VSnS$_4$ in P2/m / PBE+D3(BJ) / volume 19.5 Å³ per atom
Li$_2$PtOsO$_6$ in R$\bar{3}$, biaxially strained by -1% in the (0001) plane / revTPSS / density of states within about 0.2 eV of the Fermi level 0.420 states/eV per atom
CoNi3Ge2Si2 in Pm, +2.25% shear strain between [001] and [010] / PBEsol / density of states within about 0.2 eV of the Fermi level 0.286 states/eV per atom / energy relative to the unstrained cell 2.116 meV/atom / shear stress 2.437 GPa
HfTa in Cm / PBEsol / mean distance from the Ta site to its 12 nearest neighbours 3.035 Å